Computed values

Calculations on 3C-SiC (space group F-43m) with Tersoff (force field) yield a relative total energy (R3m phase taken as zero) of 0.00 meV/atom.